Calculated properties

ωB97M-V//ωB97X-D3(BJ) predicts that the ionizing collision of an electron with a free BO(OH) molecule producing B(OH) + O⁺ + 2e (remark: not checked against measurements) has a thermochemical threshold at 0 K of 21.42 eV. PBE0-D3(BJ)//ωB97X-D3(BJ) predicts that the reaction SnH2(OH2)(g) + e⁻ → SnH2⁻(g) + H2O⁺(g) + e⁻ (remark: not checked against measurements) has a thermochemical threshold at 0 K of 11.66 eV. B2GP-PLYP-D3(BJ)//ωB97X-D3(BJ) predicts that the gas-phase dissociative ionization e⁻ + SnMe2F → SnMe2 + F⁺ + 2 e⁻ (remark: not checked against measurements) has a thermochemical threshold at 0 K of 21.34 eV. r²SCAN-D4//ωB97X-D3(BJ) predicts that the gas-phase dissociative electron attachment e⁻ + SiH3(dmp) → SiH2(dmp)⁻ + H (dmp: 3-dimethylaminopropyl) (remark: not checked against measurements) has a thermochemical threshold at 0 K of 2.61 eV. r²SCAN-D4//ωB97X-D3(BJ) gives dissociative electron attachment to gas-phase RuBr3 yielding RuBr2⁻ + Br (remark: not checked against measurements) a thermochemical threshold at 0 K of -0.19 eV. PBE0-D3(BJ)//ωB97X-D3(BJ) gives the reaction NbF5(CO)(g) + e⁻ → NbF5⁻(g) + CO⁺(g) + e⁻ (remark: not checked against measurements) a thermochemical threshold at 0 K of 12.49 eV. ωB97M-V//ωB97X-D3(BJ) predicts that the gas-phase dissociative electron attachment e⁻ + CF3OO → CF3 + O2⁻ (parent molecule: trifluoromethylperoxyl radical) (remark: not checked against measurements) has a thermochemical threshold at 0 K of 1.33 eV. PBE0-D3(BJ)//ωB97X-D3(BJ) predicts that the gas-phase dissociative ionization e⁻ + MoClI → MoCl⁺ + I + 2 e⁻ (remark: not checked against measurements; includes a large, rough spin-orbit shift) has a thermochemical threshold at 0 K of 10.80 eV.